DFT results

Calculations on InP (F-43m) with a substitutional germanium concentration of 1.2×10²¹ cm⁻³ (6.25% of the indium sublattice) (periodic dopant array, charge state q = 0, cell fixed to the undoped r2SCAN+rVV10 lattice, no SOC) with r²SCAN (remark: not checked against measurements; its carriers are neither clearly free nor bound; the conduction band edge is ill-defined) yield a shift ΔE of the lowest CBM-derived majority-spin level upon doping of -0.315 eV, a majority-spin spectral weight of the lowest CBM sublevel of 83 %, a dopant-induced energy shift of the second-lowest level arising from conduction-band-edge splitting in the majority-spin channel of 0.869 eV and a spectral weight of the second-lowest level into which the conduction band edge splits (majority spin) of 15 %.
With HSE06 on r²SCAN geometries, we obtain for rhombohedral InGaZnO4 (R3m) with Sb substituting for 11.1% of the In (1.4×10²¹ dopants per cm³) (Ga and Zn on separate crystal planes, periodically arranged neutral dopants, cell fixed to the undoped r2SCAN one, spin-orbit interaction omitted) (remark: not checked against measurements; the conduction band edge is ill-defined) a conduction band edge shift ΔE_c on doping (lowest split level) of -1.284 eV, a fraction of conduction-band-edge spectral weight in the lowest of the split levels of 43 %, a shift with doping of the next-to-lowest level of the split conduction band minimum (CBM) of 0.665 eV and a spectral weight of the first excited sublevel of the split conduction band minimum (CBM) of 56 %.
With TASK on r²SCAN geometries, we obtain for InAs (space group F-43m) doped with 6.6×10²⁰ cm⁻³ Si occupying 3.7% of the In sublattice (periodic dopant array, charge state q = 0, cell fixed to the undoped r2SCAN+rVV10 lattice, no SOC) (remark: not checked against measurements) a conduction band edge shift ΔE_c on doping (lowest split level) of -0.189 eV, a fraction of conduction-band-edge spectral weight in the lowest of the split levels of 91 %, a shift with doping of the next-to-lowest level of the split conduction band minimum (CBM) of 0.861 eV and a spectral weight of the first excited sublevel of the split conduction band minimum (CBM) of 7 %.
Calculations on Fd-3m Ge with [Al_Ge] = 1.4×10²¹ cm⁻³ (3.12% of lattice sites) (periodic neutral impurities, r2SCAN lattice of the undoped host, spin-orbit coupling neglected, conduction band minimum taken at the L point) with HSE06 on r²SCAN geometries (remark: not checked against measurements) yield a conduction band edge shift ΔE_c on doping (lowest split level) of 0.037 eV, a fraction of conduction-band-edge spectral weight in the lowest of the split levels of 74 %, a shift with doping of the next-to-lowest level of the split conduction band minimum (CBM) of 0.393 eV and a spectral weight of the first excited sublevel of the split conduction band minimum (CBM) of 20 %.
Calculations on bulk Ge (Fd-3m) containing C_Ge defects at a site fraction of 1.56% (6.8×10²⁰ cm⁻³) (periodic neutral impurities, r2SCAN lattice of the undoped host, spin-orbit coupling neglected, conduction band minimum taken at the L point) with HSE06 on r²SCAN geometries (remark: not checked against measurements) yield a conduction band edge shift ΔE_c on doping (lowest split level) of -0.557 eV, a fraction of conduction-band-edge spectral weight in the lowest of the split levels of 11 %, a shift with doping of the next-to-lowest level of the split conduction band minimum (CBM) of -0.034 eV, a spectral weight of the first excited sublevel of the split conduction band minimum (CBM) of 71 %, a shift of the third-lowest component of the split CBM relative to the undoped CBM of 0.024 eV and a spectral weight of the third-lowest level into which the conduction band edge splits of 12 %.
With HSE06 on r²SCAN geometries, we obtain for SiGe (space group F-43m) doped with 7.3×10²⁰ cm⁻³ N occupying 3.12% of the Si sublattice (ordered alloy supercell, periodic charge-neutral doping, pristine r2SCAN lattice constants, SOC not included) (remark: not checked against measurements) a conduction band edge shift ΔE_c on doping (lowest split level) of -0.464 eV, a fraction of conduction-band-edge spectral weight in the lowest of the split levels of 12 %, a shift with doping of the next-to-lowest level of the split conduction band minimum (CBM) of 0.043 eV, a spectral weight of the first excited sublevel of the split conduction band minimum (CBM) of 67 %, a shift of the third-lowest component of the split CBM relative to the undoped CBM of 0.177 eV and a spectral weight of the third-lowest level into which the conduction band edge splits of 19 %.
Calculations on gallium-doped 4H-SiC (P6_3mc) containing 1.0×10²¹ cm⁻³ of substitutional Ga_C (2.08% of that sublattice) (periodically repeated neutral dopants, h site coordinated by 4 Si, r2SCAN lattice constants of the pristine host, site symmetry 3m, no SOC) with r²SCAN (remark: not checked against measurements; another form is close in energy, and other methods may prefer it) yield a minority-spin energy shift of the lowest split CBM component (doped minus undoped) of -0.103 eV, a share of the minority-spin CBM spectral weight carried by the lowest split level of 29 %, an energy of the second-lowest minority-spin CBM-derived level relative to the undoped CBM of 0.062 eV and a spectral weight of the next-to-lowest minority-spin level formed by the splitting of the bottom of the conduction band of 65 %.
Calculations on In-doped 3C-SiC (F-43m, 4.5×10²⁰ cm⁻³, 0.926% of C sites substituted) (neutral dopants arranged periodically, fixed undoped r2SCAN cell, without spin-orbit interaction) with TASK on r²SCAN geometries (remark: not checked against measurements) yield a minority-spin energy shift of the lowest split CBM component (doped minus undoped) of -0.088 eV, a share of the minority-spin CBM spectral weight carried by the lowest split level of 32 %, an energy of the second-lowest minority-spin CBM-derived level relative to the undoped CBM of 0.053 eV and a spectral weight of the next-to-lowest minority-spin level formed by the splitting of the bottom of the conduction band of 65 %.
Calculations on GaN (P63mc) with O on 6.25% of the N sites (2.7×10²¹ cm⁻³) (periodic array of neutral dopants, at the undoped r2SCAN lattice, no spin-orbit coupling) with LAK on r²SCAN geometries (remark: not checked against measurements) yield a conduction band edge shift ΔE_c on doping (lowest split level) of -0.443 eV, a fraction of conduction-band-edge spectral weight in the lowest of the split levels of 90 %, a shift with doping of the next-to-lowest level of the split conduction band minimum (CBM) of 1.428 eV and a spectral weight of the first excited sublevel of the split conduction band minimum (CBM) of 9 %.
Calculations on 2H-WS2 (space group P63/mmc) with N replacing 2.08% of the S atoms (7.7×10²⁰ cm⁻³) (bulk layered material, ordered neutral dopants, lattice constants fixed at pristine r2SCAN+rVV10 values, SOC neglected) with LAK on r²SCAN+rVV10 geometries (remark: not checked against measurements) yield a conduction band edge shift ΔE_c on doping (lowest split level) of 0.023 eV, a fraction of conduction-band-edge spectral weight in the lowest of the split levels of 49 %, a shift with doping of the next-to-lowest level of the split conduction band minimum (CBM) of 0.072 eV, a spectral weight of the first excited sublevel of the split conduction band minimum (CBM) of 31 %, a shift of the third-lowest component of the split CBM relative to the undoped CBM of 0.191 eV and a spectral weight of the third-lowest level into which the conduction band edge splits of 15 %.
With TASK on r²SCAN geometries, we obtain for the 3C polytype of SiC (F-43m) with antimony substituting for 3.12% of the carbon at a dopant density of 1.5×10²¹ cm⁻³ (neutral dopants arranged periodically, fixed undoped r2SCAN cell, without spin-orbit interaction) (remark: not checked against measurements) a conduction band edge shift ΔE_c on doping (lowest split level) of -0.626 eV, a fraction of conduction-band-edge spectral weight in the lowest of the split levels of 31 %, a shift with doping of the next-to-lowest level of the split conduction band minimum (CBM) of 0.070 eV and a spectral weight of the first excited sublevel of the split conduction band minimum (CBM) of 66 %.
With r²SCAN, we obtain for SiGe (space group F-43m) doped with 8.7×10²⁰ cm⁻³ N occupying 3.7% of the Ge sublattice (alloy with chemical order, periodic uncharged dopants, r2SCAN-optimized lattice of the undoped material, site-symmetry group 3m, spin-orbit effects ignored) (remark: not checked against measurements; another form is close in energy, and other methods may prefer it) a shift ΔE of the lowest CBM-derived majority-spin level upon doping of -0.137 eV, a majority-spin spectral weight of the lowest CBM sublevel of 53 %, a dopant-induced energy shift of the second-lowest level arising from conduction-band-edge splitting in the majority-spin channel of 0.206 eV and a spectral weight of the second-lowest level into which the conduction band edge splits (majority spin) of 32 %.